Within r2SCAN+rVV10, the reaction Al(NMe2)2* + F* → Al vacancy + AlF(NMe2)2(g) at a top Al atom (originally bonded to 2 O and 2 F) on a-Al2O3 with 7.2 F/nm² (1.11 nm² cell) (remark: not checked against measurements; a state may be metastable; one patch of a glass that a learned potential made; the surface is metastable, as it has a lower form) is found to have a desorption energy of the etch product of 3.07 eV.